{"compound": "Ir80O20 in amorphous form", "system": "melt-quenched", "method": "r²SCAN on PBEsol geometries", "remark": "its elements have begun to separate, so it may depend on the cell's size; a learned potential made the glass", "rough share of the projected density of states at the Fermi level (on Ir) [%]": 94, "rough share of the projected density of states at the Fermi level (on O) [%]": 5}
{"compound": "aqueous [Cu(C6H6NO6)(H2O)]²⁻ ion", "system": "trigonal bipyramidal, singlet, ligand bound by 1 amine N and 3 carboxyl O; ligand, in any protonation state: nitrilotriacetate", "method": "B3LYP-D4/C-PCM with 12 explicit outer waters", "mean bond length from Cu to the ligand's carboxyl O [Å]": 2.264, "mean bond length from Cu to the ligand's amine N [Å]": 2.236, "mean bond length from Cu to water [Å]": 2.114, "number of hydrogen bonds donated to the outer waters": 2, "number of hydrogen bonds accepted from the outer waters": 12}
{"compound": "gas-phase reaction SiH2Br2 + H2O → SiHBr2(OH) + H2", "method": "transition-state theory on CCSD(T)//PBE0-D3(BJ)", "remark": "not checked against measurements; the barrier from the reactants' complex may be much higher", "log10 of the rate per molecule in s⁻¹ under 100 Pa of the co-reactant (200 °C)": -13.3, "log10 of the rate per molecule in s⁻¹ under 100 Pa of the co-reactant (300 °C)": -10.5, "log10 of the rate per molecule in s⁻¹ under 100 Pa of the co-reactant (400 °C)": -8.5}
{"compound": "2H-MoS2", "space_group": "P63/mmc", "system": "Y_Mo", "method": "G₀W₀@r²SCAN + r²SCAN+rVV10 relaxation energies", "remark": "less sure for a partly filled d or f shell; the carriers may be the host's own; not converged with the cell's size; not checked against measurements", "transition level above valence band (-1/-2) [eV]": 0.87}
{"compound": "bare W(110) following hydrogen adsorption, 4.7 × 10¹⁴ cm⁻² H added", "system": "reaction H(g) → H(surface), 0.85 nm² cell", "method": "RPBE//r²SCAN+rVV10", "remark": "r2SCAN+rVV10 missed its lab check", "mean reaction energy (from zero up to this coverage) [eV]": -2.90}
{"compound": "methylated amorphous SiO2 as a model for SiOCH, with 2.8 Si–CH3 nm⁻² and 1.4 OH nm⁻²", "system": "reaction O-H* + AlH3(NMe3) → O-AlH2(NMe3)* + H2 (AlH3(NMe3) = trihydrido(trimethylamine)aluminium), 1.45 nm² cell", "method": "ωB97M-V//r²SCAN+rVV10", "remark": "r2SCAN+rVV10 missed its lab check on barriers; one patch of a glass that a learned potential made; the slab may have a lower form", "activation barrier (from the adsorbed state) [eV]": 0.61, "transition-state energy (relative to the separated reactants) [eV]": -0.19}
{"compound": "non-crystalline In–Ga–Zn oxide with [In]:[Ga]:[Zn] = 1:1:2", "system": "O atom (neighbours Ga at 1.83 Å (which has 3 O), Ga at 1.84 Å (4 O), Zn at 2.05 Å (4 O); 3.64 Å from the defect) at an O vacancy (charge +1; the missing O was bonded to 1 In, 1 Ga and 2 Zn; nearest metals Zn at 2.2 Å, Ga at 2.3 Å, In at 2.5 Å, Zn at 2.7 Å and Zn at 2.9 Å)", "method": "r2SCAN meta-GGA", "remark": "not checked against measurements; a learned potential made the glass; this form is never the stable one in HSE06", "isotropic ¹⁷O hyperfine coupling [MHz]": -61.0, "principal ¹⁷O hyperfine value (smallest in size) [MHz]": -44.3, "principal ¹⁷O hyperfine value (middle in size) [MHz]": -44.6, "principal ¹⁷O hyperfine value (largest in size) [MHz]": -94.2}
{"compound": "SnNb2C MAX phase", "method": "r²SCAN+SOC", "remark": "not checked against measurements", "Fermi surface area summed over both spins [Å⁻²]": 26.2, "mean Fermi velocity [×10⁵ m/s]": 7.08, "density of states at the Fermi level [states/(eV atom)]": 0.403}
{"compound": "CCHCHCHCCHO adsorbed on Mo(111)", "method": "optB88-vdW//rev-vdW-DF2", "remark": "the same calculation in rev-vdW-DF2 missed its lab check", "formation energy (against CH4(g), H2O(g) and H2(g)) [eV]": 4.65}
{"compound": "perovskite-phase BaTiO3 with Ca occupying 4 of the Ba sites in 8 formula units", "system": "one quasi-random cell, stress-free", "method": "DFT-LDA", "remark": "not checked against measurements; the perovskite cell's tilts and polarity may come from its cation order", "energy relative to 0.5 perovskite BaTiO3 + 0.5 perovskite CaTiO3 [meV per formula unit]": 178.5}
{"compound": "the reaction SiN* → N* + Si* on Si-terminated NbSi2(10-12)", "method": "harmonic transition-state theory on RPBE//rev-vdW-DF2", "remark": "the surface itself rearranges", "log10 of the backward rate constant in s⁻¹ (300 °C, per site at unit coverages)": 6.8}
{"compound": "SiO* + * → O* + Si* on Si-terminated tetragonal MoSi2(112), with * a surface site", "method": "harmonic transition-state theory on RPBE//rev-vdW-DF2", "remark": "the surface itself rearranges", "log10 of the forward rate constant in s⁻¹ (200 °C)": 2.5, "log10 of the forward rate constant in s⁻¹ (300 °C)": 4.3, "log10 of the forward rate constant in s⁻¹ (400 °C)": 5.5}
{"compound": "4H-SiC", "space_group": "P63mc", "system": "N on C's site next to interstitial H, 4H polytype, charge 0, Cs symmetry", "method": "HSE06 at r²SCAN's lattice", "mean distance from H to 2 Si neighbours (for the defect's H) [Å]": 1.671, "mean distance from N to 2 Si neighbours (for the defect's N) [Å]": 1.847}
{"compound": "the gas-phase reaction Be(NEtMe)2 → BeH(NEtMe) + MeN=CHMe", "method": "ωB97M-V//PBE0-D3(BJ)", "remark": "not checked against measurements", "reaction enthalpy at 298 K [kJ/mol]": 169.7, "Gibbs energy of reaction at 298 K and 1 bar [kJ/mol]": 117, "Gibbs energy of reaction at 500 K and 1 bar [kJ/mol]": 79, "Gibbs energy of reaction at 700 K and 1 bar [kJ/mol]": 40}
{"compound": "w-Al0.75Sc0.25N:Ga with Ga at 8.33% of cation sites", "system": "(0001) film at -2% biaxial strain, one quasi-random Al32Sc12Ga4N48 cell", "method": "HSE06 on r²SCAN+rVV10 geometries", "remark": "this method missed its lab check", "theoretical band gap (counting any defect levels) [eV]": 5.0}
{"compound": "pseudomorphic Hf film on monolayer WS2", "system": "3 monolayers", "method": "r²SCAN+rVV10", "work function [eV]": 4.44, "shortest distance from the first layer to substrate S [Å]": 2.55, "magnitude of the top layer's Hirshfeld spin moment per atom [μB]": 0.70, "top layer's d-band centre relative to the Fermi level [eV]": 1.77}